Within DFT-r2SCAN, the potassium thallium uranium oxide KTlUO4 in I4mm, #107 is found to have a U-site Vzz of 39.7 ×10²¹ V/m² and a ηQ(U) of 0.00.
Within r2SCAN+rVV10, C2HK5N4 in P4/ncc, #130 is found to have a C-site Vzz of -3.85 ×10²¹ V/m², a ηQ(C) of 0.01, a N-site Vzz of 1.02 ×10²¹ V/m², a ηQ(N) of 0.32, a magnitude of e²qQ/h at the N site of 0.503 MHz and a highest-frequency N NQR line of 0.418 MHz.
ScAg2Si2 in I4/mmm was studied in DFT-r2SCAN, where its Si-site Vzz equals -0.25 ×10²¹ V/m² and its ηQ(Si) equals 0.00.
SrPdBi2 in Cmcm was studied in r2SCAN+rVV10, where its Sr-site Vzz equals -0.72 ×10²¹ V/m², its ηQ(Sr) equals 0.11, its magnitude of e²qQ/h at the Sr site equals 5.32 MHz, its highest-frequency Sr NQR line equals 0.885 MHz, its Pd-site Vzz equals -2.36 ×10²¹ V/m² and its ηQ(Pd) equals 0.86.
Within r2SCAN+rVV10, the rubidium erbium beryllium selenide RbErBeSe3 in Cmcm, #63 is found to have a Rb-site Vzz of -2.23 ×10²¹ V/m², a ηQ(Rb) of 0.71, a magnitude of e²qQ/h at the Rb site of 7.20 MHz, a highest-frequency Rb NQR line of 3.89 MHz, a Be-site Vzz of -0.36 ×10²¹ V/m² and a ηQ(Be) of 0.49.
TiCo6As4 in P-6m2 was studied in DFT-r2SCAN, where its Ti-site Vzz equals -0.27 ×10²¹ V/m², its ηQ(Ti) equals 0.00, its magnitude of e²qQ/h at the Ti site equals 1.63 MHz and its highest-frequency Ti NQR line equals 0.349 MHz.
Within r2SCAN+rVV10, C7H15ClN2O in P2_1, #4 is found to have an O-site Vzz of -16.3 ×10²¹ V/m², a ηQ(O) of 0.97, a magnitude of e²qQ/h at the O site of 10.1 MHz, a highest-frequency O NQR line of 2.68 MHz, a Cl-site Vzz of 2.18 ×10²¹ V/m² and a ηQ(Cl) of 0.44.
Zn3MnF8 in Cm was studied in r2SCAN+U, where its Mn-site Vzz equals -2.16 ×10²¹ V/m², its ηQ(Mn) equals 0.14, its magnitude of e²qQ/h at the Mn site equals 17.3 MHz and its highest-frequency Mn NQR line equals 5.16 MHz.